Computed values

F-43m AlP containing 3.8×10²⁰ cm⁻³ of Mg_Al defects (1.56% of Al sites), periodic charge-neutral doping, pristine r2SCAN lattice constants, SOC not included by DFT (r2SCAN) (remark: the same calculation in HSE06 missed its lab check) → theoretical Δ(EC − EV) of the pristine host with the same density p of jellium-compensated holes 0.013 eV, optical effective mass of the undoped host with the same number of holes in a jellium background 0.628 m_e, unscreened plasma energy of the undoped host at the same hole concentration with a jellium background 0.913 eV